Formula; Symmetry; Case; Functional; Lowest Γ-point phonon frequency excluding acoustic modes (imaginary reported as negative) [cm-1]
Ta3Ru4Cu; Pmmm; [001] axis strained uniaxially by +3%; MACE-MPA-0 (machine-learned potential); 76.79